According to DFT-LDA, a Ru_{Ge} center in ilmenite-type magnesium metagermanate (1 in 8) has a M_tot per cell of 2 μB and a maximum atom-resolved spin moment of 1.407 μB. According to DFT (r2SCAN), an Al_{Ge} center (site 1 of 2) in YGe₂NbO₈ (I4̄m2, tetragonal) (1 in 8) has a M_tot per cell of 0.998 μB and a maximum atom-resolved spin moment of 0.049 μB. At the DFT (r2SCAN) level, a V_{Ga}× center (site 2 of 3) in Ga₃Al₂N₂P₃ (Cm, monoclinic) (30-atom cell) (remark: doubtful: the moment doesn't fit the electron count, so bands are partly filled on this k-mesh) shows a M_tot per cell of 1.149 μB and a maximum atom-resolved spin moment of 0.287 μB. According to DFT (PBEsol), a Bi_{Te} center (6-fold site) in potassium tritelluride (Pnma, orthorhombic) (1 in 24) (remark: doubtful: it relaxed to a cell whose proportions differ from the given one's by over 8%) has a M_tot per cell of 1 μB and a maximum atom-resolved spin moment of 0.290 μB.